DFT results

According to r²SCAN, AlGaCu2O4 (Pnnm, No. 58) (remark: doubtful: it includes the strain energy of another functional's geometry) has an E_f of -1.9 eV atom⁻¹. According to r²SCAN, PtNi3FeY (P-6m2, No. 187) (remark: doubtful: it includes the strain energy of another functional's geometry) has an E_f of -0.4 eV atom⁻¹.